First-principles data

[HSE06 hybrid DFT] Ho₅Ni₂Te₂ (space group Cmcm), spin-unpolarized (remark: 4f levels left out): calculated band gap Eg = 0.0 eV
[HSE06 hybrid DFT] K₂ZnGeTe₄ (space group I-42m): calculated band gap Eg = 1.1 eV